InAl3P2As2 in #8, O on the P site (OP) (next to 3 Al and 1 In), 1 out of 8
functional: hybrid DFT (HSE06)
energy of substitution: -1.24 eV

GeSi2C2Sn in #186, Sb on the Sn site (SbSn), 1 out of 8
functional: N12
remark: doubtful: it includes the strain energy of another functional's geometry
energy of substitution: 1.64 eV

SrRu2GeP in #107, Fe on the Ru site (FeRu), 1 out of 10
functional: hybrid DFT (HSE06)
energy of substitution: 2.24 eV

K2BaCd2Te4 in #2, Cu on the Cd site (CuCd), 1 out of 6
functional: DFT-PBEsol
energy of substitution: 1.36 eV

Ga3Al2BAs6 in #1, Ge on the Al site (GeAl) (site 1 of 2), 1 out of 4
functional: DFT (r2SCAN)
energy of substitution: 1.89 eV

KHgC2N2I in #63, In on the Hg site (InHg), 1 out of 6
functional: SOGGA11
remark: doubtful: it includes the strain energy of another functional's geometry
energy of substitution: 1.20 eV

SnSb3 in #166, Pb on the Sb site (PbSb), 1 out of 24
functional: DFT-PBEsol
energy of substitution: 0.26 eV

Pb7SSe2Te4 in P1, Bi substituting for Te (site 4 of 4), 1 in 8
functional: DFT-PBEsol
energy of substitution: 1.46 eV

InN (indium nitride), Na on the In site (NaIn), 1 out of 24
functional: r²SCAN+D4
energy of substitution: 3.66 eV

Y2C2Se in #2, O on the C site (OC) (site 2 of 2), 1 out of 12
functional: hybrid DFT (HSE06)
remark: doubtful: the cell isn't fully relaxed
energy of substitution: -2.98 eV

CaScAuSe3 in #11, Ag on the Ca site (AgCa), 1 out of 4
functional: r²SCAN+SOC
energy of substitution: 4.09 eV

URuSi in #62, Lu on the U site (LuU), 1 out of 8
functional: hybrid DFT (HSE06)
remark: doubtful: it includes the strain energy of another functional's geometry
energy of substitution: -4.82 eV

CdZn7S8 in Pm, Al substituting for Zn (site 4 of 7), 1 in 14
functional: r²SCAN+SOC
remark: doubtful: it includes the strain energy of another functional's geometry
energy of substitution: 1.29 eV

MnFeBr4 in #166, Te on the Br site (TeBr) (next to 3 Mn), 1 out of 16
functional: PET-OMat-S (machine-learned potential)
remark: doubtful: it includes the strain energy of another functional's geometry
energy of substitution: 1.77 eV

LaAg9Zn3 in #2, Pb on the Ag site (PbAg) (10-fold site), 1 out of 18
functional: DFT (r2SCAN)
energy of substitution: 0.45 eV

Ti5Ge3 in P63/mcm, Sc substituting for Ge, 1 in 12
functional: MACE-MPA-0 (machine-learned potential)
energy of substitution: 2.97 eV